DFT results

SnO [Pmn21], +3.6% shear strain between [001] and [100] by PBE+D3(BJ) → ε(0) 15.1 [lab value: unstrained SnO (tP4, P4/nmm): static permittivity = 9.72]
Al2PAs [Cm, No. 8] by LAK → calculated minimum direct band gap 2.520 eV
GeBi4Te7 [P-3m1] by rev-vdW-DF2 → unit cell dimension a 4.390 angstrom, c-axis lattice parameter 23.98 angstrom, density ρ 7.476 g cm⁻³, ⟨dNN⟩ 3.083 angstrom [lab value: a = 4.352 Å (hexagonal), density = 7.61 g/cm³ (hexagonal)]
Mn6AgCu2O12 [P-3, No. 147] by PBE+U → formation energy from the elements -1.58 eV per atom